adsorbate-free wurtzite-type ZnO(10-10), surface Zn atom (bonded to 3 O, and to F of the adsorbate; 1.0 Å below the adsorbate-free surface's top heavy atom; Zn-O 1.86 to 1.96 Å, Zn-adsorbate F 2.01 Å; one of 3 alike) beside the adsorbed product of the step WF5* → WF4* + F* (earlier: WF6 dissociates at its bond to F), coverage = 0.75/nm2 by r2SCAN ΔSCF on r2SCAN+rVV10 geometries (remark: its lab check passed, but had no case like this; its calibration, in a metal, may not carry over; the product may have lower forms) => Zn 2p3/2 core ionization energy (relative to the vacuum level of the surface with no adsorbate, calibrated using one experimental peak) 1026.28 eV